Computed values

IrCuSn4 [I41/amd] by r2SCAN → volume-normalized absorption cross section of a small nanosphere in water (400–700 nm) 14 μm²/μm³, volume-normalized absorption cross section of a small nanosphere in water (700–1350 nm) 4.0 μm²/μm³
HfZr8 [P6/mmm] by r2SCAN → Drude plasma frequency 3.78 eV, square root of the mean-square Fermi velocity 4.03 ×10⁵ m/s, ρ0λ product 14.8 ×10⁻¹⁶ Ω m², minimum plasma frequency 3.72 eV, maximum plasma energy ħω_p 3.90 eV, resistivity–mean free path product along the best axis 14.8 ×10⁻¹⁶ Ω m²